Simulation summary

| Formula | Case | Functional | Remark | Result |
|---|---|---|---|---|
| MeSH adsorbed on bare θ-TaN(0001), ending in Ta | intact molecule, surface coverage 1.12 nm^-2 | r2SCAN+rVV10 | the surface is metastable, as it has a lower form; at best metastable, as a reacted form is lower in r2SCAN+rVV10 | shortest bond length between an S atom of the adsorbate and an Ta atom of the surface 2.46 Å; largest S-H bond length change, adsorbed minus free molecule 0.031 Å; largest S-C bond length change, adsorbed minus free molecule 0.014 Å; largest C-H bond length change, adsorbed minus free molecule 0.004 Å |
| H2S adsorbed on bare TaC(100) | coverage 0.78 per nm², intact | rev-vdW-DF2 | - | shortest bond length between an S atom of the adsorbate and an Ta atom of the surface 2.70 Å |